Simulation summary

Formula & Method & d_min (film–substrate) [angstrom] \\
\hline
P-4m2 AlInP2(100) [zincblende (110)] on Ima2 Sr2In2O5(100) & r2SCAN+rVV10 & 1.65 \\